{"formula": "reaction between surface-bound ZnBr and H that leaves Zn and HBr adsorbed on the (110) plane of tungsten", "xc": "r²SCAN+rVV10//rev-vdW-DF2", "remark": "the same calculation in rev-vdW-DF2 missed its lab check; a lower path, on which other bonds change too, may exist; no saddle, and the path may rise further", "energy of the proposed path's top above the separately adsorbed reactants [eV]": 2.32}
{"formula": "reaction of adsorbed H2O with adsorbed O to form 2 adsorbed OH on silicon-terminated CoSi2(111)", "xc": "optB88-vdW//rev-vdW-DF2", "remark": "the same calculation in rev-vdW-DF2 missed its lab check; no saddle, as the path falls straight to the products; the top lies below the separated reactants or products", "energy of the proposed path's top above the separately adsorbed reactants [eV]": -0.22}
{"formula": "reaction HCl* + O* → OH* + Cl* on Mo/N-terminated β-Mo2N(001)", "xc": "RPBE//rev-vdW-DF2", "remark": "no saddle, as the path falls straight to the products; the top lies below the separated reactants or products", "energy of the proposed path's top above the separately adsorbed reactants [eV]": -0.48}
{"formula": "Ta(NH2)Br(a) + H(a) → Ta(NH2)(a) + HBr(a) on an ε-TaN(10-11) slab terminated by N atoms", "xc": "r²SCAN+rVV10//rev-vdW-DF2", "remark": "the same calculation in rev-vdW-DF2 missed its lab check; probably too high; no saddle, and the path may rise further", "energy of the proposed path's top above the separately adsorbed reactants [eV]": 3.58}
{"formula": "the reaction CH3OH* + O* → CH3O* + OH* on Mo(321)", "xc": "RPBE//rev-vdW-DF2", "remark": "a lower minimum lies just before the saddle; no saddle was found on the path", "energy of the proposed path's top above the separately adsorbed reactants [eV]": 0.10}
{"formula": "surface reaction NH3_ads + F_ads → NH2_ads + HF_ads on Si-terminated NiSi2(111)", "xc": "r²SCAN+rVV10//rev-vdW-DF2", "remark": "the same calculation in rev-vdW-DF2 missed its lab check; no saddle was found on the path; the top lies below the separated reactants or products", "energy of the proposed path's top above the separately adsorbed reactants [eV]": 1.18}
{"formula": "bimolecular surface reaction of Zn(C2H5) and RhCl(CO)2 adsorbates to Zn(C2H5)Cl and Rh(CO)2 adsorbates on the (111) face of rhodium", "xc": "r²SCAN+rVV10//rev-vdW-DF2", "remark": "the same calculation in rev-vdW-DF2 missed its lab check; no saddle was found on the path; the slab's lower magnetic state isn't used; a reactant or product has no intact minimum", "energy of the proposed path's top above the separately adsorbed reactants [eV]": 0.13}
{"formula": "the reaction NH3* + O* → NH2* + OH* on N/Ti-terminated TiN(100)", "xc": "r²SCAN+rVV10//rev-vdW-DF2", "remark": "the same calculation in rev-vdW-DF2 missed its lab check; a lower minimum lies just before the saddle; no saddle was found on the path; the top lies below the separated reactants or products", "energy of the proposed path's top above the separately adsorbed reactants [eV]": 0.00}
{"formula": "RhCl(PF3)2* + AlH2* → Rh(PF3)2* + AlH2Cl* step on the (110) surface of RhAl with mixed Al/Rh termination", "xc": "RPBE//rev-vdW-DF2", "remark": "the barrier may be far too high, as the path may not begin at the reactant's lowest pose; no saddle was found on the path", "energy of the proposed path's top above the separately adsorbed reactants [eV]": 0.76}
{"formula": "surface step AlI* + H* → Al* + HI* on a CoAl(110) surface terminated by both Al and Co", "xc": "RPBE//rev-vdW-DF2", "remark": "no saddle, and the path may rise further; the top lies below the separated reactants or products", "energy of the proposed path's top above the separately adsorbed reactants [eV]": 2.20}
{"formula": "adsorbed SiH4 + adsorbed Cl → adsorbed SiH3 + adsorbed HCl on Ru/Si-terminated CsCl-type RuSi(110)", "xc": "rev-vdW-DF2", "remark": "this method missed its lab check; no saddle was found on the path; the top lies below the separated reactants or products", "energy of the proposed path's top above the separately adsorbed reactants [eV]": 0.65}
{"formula": "the reaction H2O* + I* → HI* + OH* on Si-terminated IrSi(011) (axes b < a < c)", "xc": "rev-vdW-DF2", "remark": "this method missed its lab check; a lower minimum lies just before the saddle; probably too high; no saddle, and the path may rise further", "energy of the proposed path's top above the separately adsorbed reactants [eV]": 0.50}